Calculated properties

With r²SCAN, we obtain for a Zn atom (bonded to 4 O; 3.65 Å from the defect) at interstitial H (charge +1; as a hydroxyl; nearest metals Zn at 2.3 Å, Zn at 2.4 Å, Ga at 2.5 Å, Zn at 2.5 Å and Zn at 2.5 Å) in amorphous ternary oxide containing gallium and zinc in a mole ratio of 1 to 2 (remark: such values missed their lab check; a learned potential made the glass) a zinc-67 quadrupolar coupling C_Q of 19.7 MHz and a η (EFG) of 0.79.